With a mean-field microkinetic model on r²SCAN+rVV10//rev-vdW-DF2 (worse than guessing on published processes), we obtain for the thermal ALD process for Al3Sc with ScBr3 as the first precursor and AlH(CH3)2 as the second reactant on Al- and Sc-co-terminated Al3Sc(111) (doses: 10 Pa for 2 s then 100 Pa for 10 s, with 5 s purges) (remark: this model missed its lab check; saturation is unsure, as dense layers rebuild the surface; the cycles deposit an excess of the co-reactant's metal, with solid C favoured; the co-reactant alone keeps depositing its own metal) a net Al growth per cycle at 200 °C of 20 atoms/nm², a net Sc growth per cycle at 200 °C of 0.015 atoms/nm², a net Al growth per cycle at 300 °C of 3700 atoms/nm², a net Sc growth per cycle at 300 °C of 0.00 atoms/nm², a net Al growth per cycle at 400 °C of 210000 atoms/nm² and a net Sc growth per cycle at 400 °C of 0.00 atoms/nm².
Calculations on BNB adsorbed on Mo(110) with rev-vdW-DF2 (remark: this method missed its lab check) yield a formation energy relative to BH3(g), NH3(g) and H2(g) of -3.46 eV.
Calculations on the reaction IrCp(CO)2* → IrCp(CO)* + CO* on Ir(111) with RPBE//rev-vdW-DF2 (remark: the top lies below the separated reactants or products) yield a forward activation barrier from the adsorbed reactant of -0.06 eV and an energy of the activated complex relative to the reactant in the gas phase of -1.43 eV.
Calculations on Pb3Li8 (R-3m, #166) (r2SCAN structure) with PBEsol + Boltzmann transport with a constant relaxation time (remark: the same calculation in r2SCAN missed its lab check on Hall coefficients for a constant mean free path; so anisotropic that a polycrystal's value can lie far from the mean) yield an ordinary low-field Hall coefficient R_H for B ∥ a at 295 K (negative for electrons) of -1.02 ×10⁻¹⁰ m³/C, a normal Hall coefficient at 295 K in a weak magnetic field parallel to c (negative for n-type conduction) of 3.27 ×10⁻¹⁰ m³/C and a low-field ordinary Hall constant at 295 K, averaged over field directions (positive if hole-like) of 0.406 ×10⁻¹⁰ m³/C.
Calculations on gaseous Ru(PhEt)(C4H6)⁻ (doublet, anion of: (butadiene)(ethylbenzene)ruthenium) with ωB97X-D3(BJ) (remark: the ion is at best metastable) yield a stockholder (Hirshfeld) charge on Ru of 0.34 e, a Hirshfeld charge on the ethylbenzene ligand of -0.68 e, a Hirshfeld charge on the butadiene ligand of -0.66 e, a Hirshfeld N_α − N_β for the Ru atom of 0.16, a Hirshfeld spin population on the ethylbenzene ligand of 0.78 and a Hirshfeld spin population on the butadiene ligand of 0.07.
With r²SCAN+rVV10, we obtain for one Kr atom in Si3N4 in non-crystalline form (at one cell's bottleneck, in a ring of 7 Si and 7 N atoms, centred 1.59 Å from the nearest atom of the undisturbed glass, closest contact Kr to N 2.48 Å) (remark: a learned potential made the glass; bonds of the glass change) a hopping distance for the barrier crossing of 4.9 Å, a maximum host-atom displacement between the endpoints of the migration step of 0.7 Å, a saddle-point energy of that single hop relative to its higher-energy endpoint (lower-precision settings) of 1.72 eV and a saddle-point energy of that single hop relative to its lower-energy endpoint (lower-precision settings) of 3.87 eV.
With r²SCAN+rVV10, we obtain for AlCl3/a-Al2O3 with 7.2 surface OH groups per nm² (coverage 0.90 per nm², intact) (remark: one small patch, and a learned potential made the glass; the surface is metastable, as it has a lower form; a bond of the surface opens) an E_def(surface) of 0.39 eV, a ΔE_def of the adsorbate of 0.56 eV, an adsorbate-surface interaction energy relative to the deformed fragments of -3.72 eV, a nonlocal vdW term of the adsorption energy of -0.34 eV, a change in zero-point energy upon adsorption of 0.04 eV and a highest harmonic wavenumber of the adsorbate of 725 1/cm.
Calculations on TaCp(CO) adsorbed on N-terminated ε-TaN(10-11) with RPBE//rev-vdW-DF2 (remark: the same calculation in rev-vdW-DF2 missed its lab check) yield a ΔE_f [Ta(s), CH4(g), H2O(g), H2(g) reference] of 5.77 eV.
Calculations on the reaction F* + MoCl5 → Cl* + MoFCl4 on amorphous SiO2 with a surface F density of 4.1 nm⁻² (1.45 nm² cell) with optB88-vdW//r²SCAN+rVV10 (remark: r2SCAN+rVV10 missed its lab check on barriers; one patch of a glass that a learned potential made; the slab has a lower form) yield a reaction barrier from the adsorbed state of 1.21 eV and an E_TS relative to the separated reactants of 0.38 eV.
With r²SCAN+rVV10, we obtain for a surface O atom (bonded to 2 Hf, and to Hf of the adsorbate; 0.1 Å above the adsorbate-free surface's top heavy atom) beside intact adsorbed HfCp(NMe2)3 on bare, unpassivated (-111) surface of the monoclinic polymorph of HfO2 (coverage 0.76 per nm²) an O-Hf bond length (min) of 2.06 Å, a d_max(O–Hf) of 2.18 Å and an O–Hf(ads) bond length of 2.16 Å.
With B2GP-PLYP-D3(BJ)//ωB97X-D3(BJ), we obtain for the gas-phase dissociative ionization e⁻ + SrCp2 → SrCp⁺ + Cp + 2 e⁻ (remark: not checked against measurements) a 0 K thermochemical threshold energy of 8.82 eV.
Calculations on perovskite SrTiO3 with 1 Ba for Sr in 4 formula units ((001) film at -1% biaxial strain, space group Cmm2, pseudocubic axes a ≤ b) with LDA (remark: not checked against measurements; for one orientation of the dopants; the cell is polar, so this may be a frozen ferroelectric's response; omits the quantum motion that keeps real SrTiO3 non-polar; includes local shifts around the defects) yield an ionic polarisation (point-charge model, formal valences) of 12.7 μC/cm2.